Simulation summary

MnP-type NiSi(010) carrying a lone C adsorbate in every surface cell, cell cross-section parallel to the surface: 114 Å² by r²SCAN + Boltzmann transport (remark: this method missed its lab check on pure metals) => diffuseness 1 - p of electron scattering (share of drift momentum lost, 0 if specular) 0.795, added resistivity times thickness per surface of a thick film (averaged over current directions) 17.23 μΩ cm nm, added resistivity times thickness per surface of a thick film (current along [100]) 13.83 μΩ cm nm, added resistivity times thickness per surface of a thick film (current along [001]) 20.64 μΩ cm nm, diffuse-scattering cross-section per defect 45.7 Å², rise in resistivity times thickness over the clean surface's, scaled to one defect per nm² 9.92 μΩ cm nm
bcc Mo(110) with one adsorbed Mo atom per cell, 112 Å² surface cell by LAK + Boltzmann transport (remark: the same calculation in r2SCAN missed its lab check) => diffuseness 1 - p of electron scattering (share of drift momentum lost, 0 if specular) 0.432, added resistivity times thickness per surface of a thick film (averaged over current directions) 4.71 μΩ cm nm, added resistivity times thickness per surface of a thick film (current along [001]) 5.68 μΩ cm nm, added resistivity times thickness per surface of a thick film (current along [1-10]) 3.74 μΩ cm nm, diffuse-scattering cross-section per defect 38.1 Å², rise in resistivity times thickness over the clean surface's, scaled to one defect per nm² 4.14 μΩ cm nm
hcp Ru(10-10) with one adsorbed Ti atom per cell, cut with its top layer 0.78 Å above the next, 92 Å² surface cell by LAK + Boltzmann transport (remark: the same calculation in r2SCAN missed its lab check) => diffuseness 1 - p of electron scattering (share of drift momentum lost, 0 if specular) 0.709, added resistivity times thickness per surface of a thick film (averaged over current directions) 4.79 μΩ cm nm, added resistivity times thickness per surface of a thick film (current along [1-210]) 6.09 μΩ cm nm, added resistivity times thickness per surface of a thick film (current along [0001]) 3.49 μΩ cm nm, diffuse-scattering cross-section per defect 23.3 Å², rise in resistivity times thickness over the clean surface's, scaled to one defect per nm² 1.58 μΩ cm nm
Al-terminated CsCl-type NiAl(100) with 7.6 F atoms per nm², deposited at random and annealed, mean value from 2 model surfaces, 131 Å² per periodic surface cell by LAK + Boltzmann transport (remark: the same calculation in r2SCAN missed its lab check on pure metals) => diffuseness 1 - p of electron scattering (share of drift momentum lost, 0 if specular) 0.552, added resistivity times thickness per surface of a thick film 6.23 μΩ cm nm
Al-terminated θ-CuAl2(110) under a thin melt-quenched SiO2 layer, layer of 39 atoms per nm², mean of 2 samples, cut with its top layer 1.35 Å above the next (Al) layer, termination variant 1, 163 Å² surface cell by r²SCAN + Boltzmann transport (remark: this method missed its lab check on pure metals; a learned potential made the layer) => diffuseness 1 - p of electron scattering (share of drift momentum lost, 0 if specular) 0.781, added resistivity times thickness per surface of a thick film (averaged over current directions) 10.23 μΩ cm nm, added resistivity times thickness per surface of a thick film (current along [001]) 9.51 μΩ cm nm, added resistivity times thickness per surface of a thick film (current along [1-10]) 10.94 μΩ cm nm
Si-terminated MnP-type IrSi(001) with a flat, clean surface, cut with its top layer 0.89 Å above the next (Ir) layer, primitive surface cell by r²SCAN + Boltzmann transport (remark: this method missed its lab check on pure metals) => diffuseness 1 - p of electron scattering (share of drift momentum lost, 0 if specular) 0.679, added resistivity times thickness per surface of a thick film (averaged over current directions) 59.43 μΩ cm nm, added resistivity times thickness per surface of a thick film (current along [010]) 0.19 μΩ cm nm, added resistivity times thickness per surface of a thick film (current along [100]) 118.85 μΩ cm nm, diffuseness 1 - p of electron scattering (share of drift momentum lost, 0 if specular) (before relaxation) 0.513, added resistivity times thickness per surface of a thick film (if it were fully diffuse) 87.47 μΩ cm nm
fluorite PtAl2(110) slab carrying one C adatom per surface supercell, cell cross-section parallel to the surface: 148 Å² by r²SCAN + Boltzmann transport (remark: this method missed its lab check on pure metals) => diffuseness 1 - p of electron scattering (share of drift momentum lost, 0 if specular) 0.642, added resistivity times thickness per surface of a thick film (averaged over current directions) 9.34 μΩ cm nm, added resistivity times thickness per surface of a thick film (current along [1-10]) 9.23 μΩ cm nm, added resistivity times thickness per surface of a thick film (current along [001]) 9.46 μΩ cm nm, diffuse-scattering cross-section per defect 41.2 Å², rise in resistivity times thickness over the clean surface's, scaled to one defect per nm² 6.00 μΩ cm nm
fcc Rh(511) with a flat, clean surface, primitive surface cell by PBEsol + Boltzmann transport (remark: the same calculation in r2SCAN missed its lab check) => diffuseness 1 - p of electron scattering (share of drift momentum lost, 0 if specular) 0.755, added resistivity times thickness per surface of a thick film (averaged over current directions) 4.95 μΩ cm nm, added resistivity times thickness per surface of a thick film (current along [01-1]) 3.93 μΩ cm nm, added resistivity times thickness per surface of a thick film (current along [2-5-5]) 5.98 μΩ cm nm, diffuseness 1 - p of electron scattering (share of drift momentum lost, 0 if specular) (before relaxation) 0.727, added resistivity times thickness per surface of a thick film (if it were fully diffuse) 6.56 μΩ cm nm